## SrCa2Ga4 (space group Immm)
DFT (PBEsol) results
E_form: -0.49 eV per atom